First-principles data

WC gives Ta$_{3}$Si$_{2}$Ge$_{4}$ in C2, no. 5 (remark: doubtful: it includes the strain energy of another functional's geometry) an E$_{mix}$ (ref. TaSi$_{2}$ and TaGe$_{2}$, both P6222) of 18.67 meV per atom.

DFT (r2SCAN) predicts that Ta$_{3}$SiGe$_{5}$ in C2, no. 5 (remark: doubtful: it includes the strain energy of another functional's geometry) has an E$_{mix}$ (ref. TaSi$_{2}$ and TaGe$_{2}$, both P6222) of 12.64 meV per atom.

DFT (r2SCAN) gives Ta$_{3}$Si$_{5}$Ge in C2, no. 5 (remark: doubtful: it includes the strain energy of another functional's geometry) an E$_{mix}$ (ref. TaSi$_{2}$ and TaGe$_{2}$, both P6222) of 12.83 meV per atom.